First-principles data

[transition-state theory on RPBE//r2SCAN+rVV10] otherwise bare Ge(001)-(2×1) strained −3.0% in plane, reaction BH2* → BH* + H* (decomposition of an adsorbed fragment; the group's H moves to a surface Ge atom that is two bonds from its site, and its B atom bonds to a surface Ge atom that is bonded to its site) at the two atoms of one dimer (Ge-BH2 and Ge-H), 2.41 nm² supercell (remark: r2SCAN+rVV10 missed its lab check on barriers; the surface rearranged as it relaxed): log₁₀ of the first-order rate constant for barrier crossing at 300 °C, in s⁻¹ = -0.3, log₁₀ of the first-order rate constant for barrier crossing at 400 °C, in s⁻¹ = 1.7, log₁₀ of the first-order rate constant for barrier crossing at 500 °C, in s⁻¹ = 3.2
[LAK on r2SCAN geometries] amorphous In-Ga-Zn oxide (In:Ga:Zn = 5:1:6), Zn atom (bonded to 5 O; 3.95 Å from the defect) at an O vacancy holding one H (charge +1; as H on metal; the missing O was bonded to 2 In and 2 Zn; nearest metals Zn at 2.0 Å, In at 2.2 Å, Zn at 2.2 Å, In at 2.3 Å and Ga at 3.7 Å) (remark: such values missed their lab check; a learned potential made the glass): nuclear quadrupole coupling constant C_Q of ⁶⁷Zn = 22.6 MHz
[PBEsol (partly with r2SCAN force constants) + T-matrix and Boltzmann transport] monoclinic Ga2O3, Co at the Ga position (Co_Ga), neutral defects on octahedrally coordinated Ga sites at 1×10²⁰ cm⁻³, orientation-averaged (remark: the same calculation in r2SCAN missed its lab check): LTC at 300 K with the defect modelled solely by its mass difference ΔM = 16.9 W m⁻¹ K⁻¹, LTC at 300 K with the defect modelled solely by changes in interatomic force constants = 16.3 W m⁻¹ K⁻¹
[HSE06 (relaxed in HSE06)] interstitial hydrogen in amorphous indium gallium zinc oxide (In:Ga:Zn = 1:4:1), mean across samples (remark: a learned potential made the glass; not checked against measurements; the RPA puts such levels lower in energy; some of its traps are shallow in r2SCAN, and may ionise in a larger cell): thermodynamic (+1/-1) level measured downwards from the conduction band minimum, with the site optimized separately for each charge state = -0.25 eV